ZnInGaO$_{4}$ (IGZO) in #160, substitutional B on the Zn site, modeled as ordered, q = +1 defects at 1E20/cm³, no phonon scattering by electrons or holes by HSE06 (partly with r²SCAN force constants) + T-matrix and Boltzmann transport (remark: the same calculation in r2SCAN missed its lab check on dopants that give free carriers; the defect's scattering is probably a little low; the real, disordered material conducts heat much less well) → mode-averaged phonon-defect scattering rate at ν = 0.5 THz 0.041 ns⁻¹, mode-averaged phonon-defect scattering rate at ν = 1 THz 1.0 ns⁻¹